Calculated properties

DFT-LDA run on zinc blende lithium chloride finished: formation energy from the elements = -2.0 eV per atom [expt.: LiCl (Fm-3m): formation enthalpy -408.6 kJ/mol (298 K)]
PET-MAD-S 1.6+D3(BJ) (machine-learned potential) run on Ga5Al3Te8 in P3m1 finished: formation energy from the elements = -0.4 eV per atom